First-principles data

GaSi2Se in P-3m1 by r2SCAN+rVV10 -> lattice thermal conductivity in r2SCAN with dispersion forces at 300 K in the best direction 37.2 W/(m K)
LiSb3Te2 in P-3m1 by r2SCAN+rVV10 -> formation energy -0.27 eV/atom
Ga2GeAs2 in R3m, temperature: 300 by DFT (r2SCAN) -> lattice thermal conductivity along c at 300 K by the Boltzmann equation in r2SCAN 32.00 W/(m K)
GaCd2Mg5 in I4/mcm by r2SCAN, for the best-conducting or the mean polarisation -> energy of the lowest plasmon for the best-conducting or the mean polarisation 11.67 eV
MgHg2 in P6222 by DFT (r2SCAN) -> ratio of the second-greatest to the greatest of the three principal plasma energies 1, share of sunlight that a flat surface absorbs 22 %, transmittance of daylight through a film 10 nm thick 14 %, plasmonic quality −ε1/ε2 at 300 nm 2.18, reflectance at 300 nm 76 %, contrast of the reflectance between polarisations at 300 nm 15 points
InCdPS in P3m1, temperature: 300 by Boltzmann equation in PET-MAD, on a structure that the potential relaxed and DFT didn't -> share of the lattice thermal conductivity that is tunnelling between modes at 300 K by the Boltzmann equation in a learned potential 0.13 %, share of the heat-carrying phonons' scattering that is by four-phonon collisions at 300 K by the Boltzmann equation in a learned potential 23.9 %, free path beyond which half of the heat is carried at 300 K by the Boltzmann equation in a learned potential 253.0 nm, lattice thermal conductivity along a at 300 K by the Boltzmann equation in a learned potential 18.96 W/(m K), lattice thermal conductivity along b at 300 K by the Boltzmann equation in a learned potential 18.96 W/(m K), lattice thermal conductivity along c at 300 K by the Boltzmann equation in a learned potential 18.19 W/(m K)
Al4Ir2Re3W in P4mm by DFT (r2SCAN) -> formation energy -0.55 eV/atom
InAuSiTe4 in C2 by r2SCAN+rVV10 -> lattice thermal conductivity in its best direction at 300 K by the Boltzmann equation in r2SCAN 1.67 W/(m K)
Ir2MgSe2S2 in Imma, temperature: 300 by Boltzmann equation in PET-MAD, on a structure that the potential relaxed and DFT didn't -> mean lattice thermal conductivity at 300 K by the Boltzmann equation in a learned potential 17.06 W/(m K), lattice thermal conductivity in its best direction at 300 K by the Boltzmann equation in a learned potential 18.52 W/(m K), lattice thermal conductivity in its worst direction at 300 K by the Boltzmann equation in a learned potential 16.28 W/(m K), ratio of the best direction's lattice thermal conductivity to the worst's at 300 K by the Boltzmann equation in a learned potential 1.14, mean lattice thermal conductivity with one isotope of each element at 300 K by the Boltzmann equation in a learned potential 17.37 W/(m K), mean width of the phonons, as a share of their frequency, at 300 K by the Boltzmann equation in a learned potential 0.51 %
BiCuSe2 in Pnma, temperature: 600, bands: hse06, carriers: electrons, doping: 19 by r2SCAN's bands fitted to HSE06's (with spin-orbit coupling) -> band gap of the bands used, in HSE06 with spin-orbit coupling 0.84 eV
Mg3BeS4 in R3m by DFT (r2SCAN) -> shear modulus 41 GPa, Young's modulus 103 GPa
Zn2CdGe3As2P4 (010) surface in Fdd2 by DFT (r2SCAN) -> surface energy 0.70 J/m2
Cr9C7N2 in Immm by DFT (r2SCAN) -> density 6.03 g/cm³, energy above competing phases 131 meV/atom, cohesive energy 5.30 eV/atom, states at Fermi level 0.31 per eV per atom
RuMgN2 (100) surface in Pna2_1 by DFT (r2SCAN) -> surface energy 1.07 J/m2
SnS in P2_13, temperature: 300, bands: hse06, carriers: holes, doping: 19 by strained cells' stresses (r2SCAN+rVV10) -> longitudinal modulus, as AMSET was given it 52 GPa
Be3NiTa2 (0001) surface in R-3m by DFT (r2SCAN) -> surface energy 2.68 J/m2
Sn2HgGe4SiAs2 in I-4m2 by hybrid DFT (HSE06) -> theoretical band gap 0.00 eV
YNa4Sb3Se8 in R-3m by DFT (r2SCAN) -> density 4.73 g/cm³, energy above competing phases 25 meV/atom, cohesive energy 3.31 eV/atom
MoRb3O4 in P2_1/c by r2SCAN+U -> theoretical least direct gap 1.79 eV, theoretical band gap with spin-orbit coupling 1.49 eV
Hf3VB8 in P6/mmm, (11-28) surface by DFT (LDA) -> surface energy 3.34 J/m2
ilmenite-type ZnGeO3 by DFT (r2SCAN) -> shear modulus 63 GPa, Young's modulus 169 GPa
CuLaC2 in Amm2 by DFT-PBEsol -> volume 14.0 Å³/atom
MoO2F in P4/mmm by r2SCAN+rVV10 -> bulk modulus 186 GPa
L12 Al3Hf in Pm-3m by DFT (r2SCAN) (remark: with spin-orbit coupling) -> energy above competing phases 31 meV/atom